Calculated properties

| crystal | system | method | remark | Q_Bader of O (ground state) [e] | O Bader charge (core-hole state, incl. hole charge) [e] | number of electrons gained by the adsorbate on core-hole formation from Bader analysis, which overestimates the charge transfer |
|---|---|---|---|---|---|---|
| OSiMe3- and OH-terminated amorphous SiO2 (2.1 and 2.1 per nm², respectively) | O atom (in C11H20O2; bonded to H and C; donating an H bond to O) of reacted 2,2,6,6-tetramethyl-3,5-heptanedione (enol) (turned into C12H23O2 (with CH3 from the slab, on Si)), coverage 0.69 × 10¹⁴ cm⁻² | r2SCAN on r2SCAN+rVV10 geometries | one small patch, and a learned potential made the glass; the surface is metastable, as it has a lower form; other products may be lower | -1.21 | -0.80 | 0.13 |